DFT results

Task: estimate the r2SCAN result for MgCuSn (space group P63mc).
Answer: Cu–Sn nearest-neighbor distance 2.66 angstrom and Mg–Cu nearest-neighbor distance 2.70 angstrom

Task: estimate the r2SCAN result for Pt12Mn3Ti (space group P4/mmm).
Answer: Mn–Pt nearest-neighbor distance 2.75 angstrom, first-neighbor distance r(Pt–Pt) 2.75 angstrom and Ti–Pt nearest-neighbor distance 2.75 angstrom

Q: What does r2SCAN+rVV10 give for Bi2AgFr5 (space group R-3m)?
A: The Ag–Bi nearest-neighbor distance is 2.75 angstrom, the Fr–Bi nearest-neighbor distance is 3.91 angstrom, the Fr–Ag nearest-neighbor distance is 3.93 angstrom and the first-neighbor distance r(Fr–Fr) is 4.13 angstrom.

Q: What does r2SCAN+rVV10 give for Na2SrOsCl8 (space group P2/m)?
A: The Os–Cl nearest-neighbor distance is 2.31 angstrom, the Na–Cl nearest-neighbor distance is 2.66 angstrom and the Sr–Cl nearest-neighbor distance is 2.76 angstrom.

Task: estimate the r2SCAN result for BiSc6P4 (space group Cmcm).
Answer: Sc–P nearest-neighbor distance 2.55 angstrom and Sc–Bi nearest-neighbor distance 2.97 angstrom

Task: estimate the r2SCAN result for Al2PtPdNi2Ti2 (space group P-4m2).
Answer: Ni–Al nearest-neighbor distance 2.61 angstrom, Pd–Al nearest-neighbor distance 2.61 angstrom, Ti–Ni nearest-neighbor distance 2.62 angstrom and Ti–Pt nearest-neighbor distance 2.62 angstrom

Q: What does r2SCAN+U give for La2MnFeO6 (space group P-1)?
A: The Mn–O nearest-neighbor distance is 1.91 angstrom, the Fe–O nearest-neighbor distance is 2.02 angstrom and the La–O nearest-neighbor distance is 2.41 angstrom.

Q: What does r2SCAN give for AgScTe2O8 (space group Cmmm)?
A: The Te–O nearest-neighbor distance is 1.87 angstrom, the Sc–O nearest-neighbor distance is 2.08 angstrom and the Ag–O nearest-neighbor distance is 2.27 angstrom.

Task: estimate the r2SCAN result for Pd4Sc4Y5 (space group I4/m).
Answer: Sc–Pd nearest-neighbor distance 2.66 angstrom and Y–Pd nearest-neighbor distance 3.00 angstrom

Task: estimate the r2SCAN result for InNbSeS (space group P3m1).
Answer: Nb–S nearest-neighbor distance 2.48 angstrom, Nb–Se nearest-neighbor distance 2.59 angstrom and In–S nearest-neighbor distance 2.77 angstrom

Task: estimate the r2SCAN+rVV10 result for Pb2K2CsBr7 (space group Imm2).
Answer: Pb–Br nearest-neighbor distance 2.89 angstrom, K–Br nearest-neighbor distance 3.07 angstrom and Cs–Br nearest-neighbor distance 4.02 angstrom

Task: estimate the r2SCAN result for Ag2PdMg3 (space group P4/mmm).
Answer: Mg–Pd nearest-neighbor distance 2.74 angstrom and Mg–Ag nearest-neighbor distance 2.86 angstrom

Q: What does r2SCAN+U give for SrMn(AsO4)2 (space group C2/m)?
A: The As–O nearest-neighbor distance is 1.65 angstrom, the Mn–O nearest-neighbor distance is 1.86 angstrom and the Sr–O nearest-neighbor distance is 2.57 angstrom.

Task: estimate the r2SCAN result for Dy2Fe2Si2C (space group C2/m).
Answer: Fe–C nearest-neighbor distance 1.79 angstrom, Fe–Si nearest-neighbor distance 2.30 angstrom and Dy–C nearest-neighbor distance 2.57 angstrom

Q: What does r2SCAN give for PdRhMg2 (space group P4/mmm)?
A: The Mg–Pd nearest-neighbor distance is 2.70 angstrom and the Mg–Rh nearest-neighbor distance is 2.70 angstrom.

Q: What does r2SCAN give for Sc4OsCl4 (space group C2/c)?
A: The Sc–Cl nearest-neighbor distance is 2.68 angstrom and the Sc–Os nearest-neighbor distance is 2.70 angstrom.

Task: estimate the r2SCAN+rVV10 result for KSbTe2S6 (space group R3).
Answer: Te–S nearest-neighbor distance 2.36 angstrom, Sb–S nearest-neighbor distance 2.58 angstrom and K–S nearest-neighbor distance 3.21 angstrom

Q: What does r2SCAN give for AgPd5Ni4 (space group P4/mmm)?
A: The Ni–Pd nearest-neighbor distance is 2.58 angstrom and the first-neighbor distance r(Ag–Ag) is 2.73 angstrom.

Task: estimate the r2SCAN result for In4Pt4Sc3 (space group Immm).
Answer: Pt–In nearest-neighbor distance 2.74 angstrom and Sc–Pt nearest-neighbor distance 2.83 angstrom

Task: estimate the r2SCAN+U result for NiLi3NaTeO6 (space group C2).
Answer: Te–O nearest-neighbor distance 1.93 angstrom, Li–O nearest-neighbor distance 2.02 angstrom, Ni–O nearest-neighbor distance 2.09 angstrom and Na–O nearest-neighbor distance 2.25 angstrom

Task: estimate the r2SCAN+U+rVV10 result for CrFr2Br4 (space group I4/mmm).
Answer: Cr–Br nearest-neighbor distance 2.59 angstrom and Fr–Br nearest-neighbor distance 3.68 angstrom

Q: What does r2SCAN give for Zn3Mg3La2Ge3 (space group P-62m)?
A: The Zn–Ge nearest-neighbor distance is 2.59 angstrom, the Mg–Ge nearest-neighbor distance is 2.70 angstrom and the La–Ge nearest-neighbor distance is 3.23 angstrom.

Task: estimate the r2SCAN result for NaTl2F7 (space group R-3m).
Answer: Tl–F nearest-neighbor distance 2.10 angstrom and Na–F nearest-neighbor distance 2.42 angstrom

Task: estimate the r2SCAN+rVV10 result for AlYSr2Te5 (space group Cmc21).
Answer: Al–Te nearest-neighbor distance 2.56 angstrom, Y–Te nearest-neighbor distance 3.00 angstrom and Sr–Te nearest-neighbor distance 3.31 angstrom

Task: estimate the r2SCAN+rVV10 result for OsOF4 (space group P21/c).
Answer: Os–O nearest-neighbor distance 1.64 angstrom and Os–F nearest-neighbor distance 1.85 angstrom

Q: What does r2SCAN give for Al4CuPt3Y2 (space group P-4m2)?
A: The Pt–Al nearest-neighbor distance is 2.45 angstrom, the Cu–Al nearest-neighbor distance is 2.46 angstrom and the Y–Pt nearest-neighbor distance is 3.19 angstrom.

Task: estimate the r2SCAN+rVV10 result for TlAgBa4I2 (space group P2/m).
Answer: Ba–Ag nearest-neighbor distance 3.39 angstrom, Ba–Tl nearest-neighbor distance 3.40 angstrom and Ba–I nearest-neighbor distance 3.63 angstrom

Task: estimate the r2SCAN result for Ba2BiRuO6 (space group P63/mmc).
Answer: Ru–O nearest-neighbor distance 1.88 angstrom, Bi–O nearest-neighbor distance 2.14 angstrom and Ba–O nearest-neighbor distance 2.87 angstrom

Q: What does r2SCAN give for TaLaB4 (space group P6/mmm)?
A: The first-neighbor distance r(B–B) is 1.81 angstrom, the Ta–B nearest-neighbor distance is 2.45 angstrom and the La–B nearest-neighbor distance is 2.90 angstrom.

Task: estimate the r2SCAN result for Ga5AgSe8 (space group C2).
Answer: Ga–Se nearest-neighbor distance 2.36 angstrom and Ag–Se nearest-neighbor distance 2.59 angstrom

Q: What does r2SCAN+rVV10 give for C42H18F8O4 (space group P-1)?
A: The C–H nearest-neighbor distance is 1.08 angstrom, the C–O nearest-neighbor distance is 1.23 angstrom, the C–F nearest-neighbor distance is 1.33 angstrom and the first-neighbor distance r(C–C) is 1.34 angstrom.

Q: What does r2SCAN give for PbTl3K3O8 (space group R-3m)?
A: The Pb–O nearest-neighbor distance is 2.21 angstrom, the Tl–O nearest-neighbor distance is 2.29 angstrom and the K–O nearest-neighbor distance is 2.74 angstrom.